Calculated properties

When PdPtBi in C2/m is calculated with r2SCAN, the nearest neighbours (Pt–Pt) is 2.76 Å, the nearest neighbours (Pt–Bi) is 2.77 Å and the nearest neighbours (Pd–Bi) is 2.82 Å.
When Pd₆In₃Ga in P2₁/m, No. 11 is calculated with r2SCAN, the mean Bader charge (Pd) is -0.45 e, the mean Bader charge (In) is 0.69 e and the mean Bader charge (Ga) is 0.60 e.
We ran r2SCAN on Mg₂NiIn₈ in P4/mmm, No. 123 and found that its unscreened plasma energy of free electrons is 6.91 eV, its least unscreened plasma energy over polarisations is 6.25 eV, its lowest plasmon is 11.58 eV, its plasmonic quality −ε1/ε2 at 633 nm is 1.4, its sunlight absorbed by an opaque piece is 16 % and its daylight through a 10 nm film is 14 %.
We ran r2SCAN + SOC on Cs₂KGaF₆ in Fm3̄m, No. 225 and found that its valence spin splitting is 0.00 meV, its valence spin splitting coefficient α is 0.00 eV Å, its conduction spin splitting is 0.00 meV and its conduction spin splitting coefficient α is 0.00 eV Å.
When V₂MoB₆ in P6/mmm, No. 191 is calculated with r2SCAN, the permittivity at 633 nm (ε1) is -13 and the permittivity at 633 nm (ε2) is 15.
We ran r2SCAN on La₅Ni₂Si in I4/mcm, No. 140 and found that its colour CIELAB (L*) is 81, its colour CIELAB (a*) is -1, its colour CIELAB (b*) is 1 and its colour CIELAB (C*) is 1.
We ran r2SCAN on Ta₄CoC₂ in Cmcm, No. 63 and found that its mean Bader basin volume (Ta) is 13.4 Å³, its mean Bader basin volume (Co) is 16.1 Å³ and its mean Bader basin volume (C) is 11.5 Å³.
When RbCeMnTe₃ in Cmcm, No. 63 is calculated with r2SCAN+rVV10, the energy of formation is -1.30 eV per atom.
When Sc₆TeSe₅ in C2/m, No. 12 is calculated with r2SCAN, the mean Bader charge (Sc) is 1.56 e, the mean Bader charge (Te) is -1.37 e and the mean Bader charge (Se) is -1.60 e.
We ran r2SCAN on MoNi₃P₂ in Pmc2₁, No. 26 and found that its absorption of a small sphere in water (400 to 700 nm) is 13 μm²/μm³ and its absorption of a small sphere in water (700 to 1350 nm) is 4.7 μm²/μm³.
When Zr₃NiAl₂N in Fd3̄m, No. 227 is calculated with r2SCAN, the nearest neighbours (Zr–N) is 2.26 Å and the nearest neighbours (Ni–Al) is 2.57 Å.
We ran r2SCAN+rVV10 on RaSbO₂At in Cmcm, No. 63 and found that its mean Bader basin volume (Ra) is 29.8 Å³, its mean Bader basin volume (Sb) is 22.2 Å³, its mean Bader basin volume (O) is 15.5 Å³ and its mean Bader basin volume (At) is 50.0 Å³.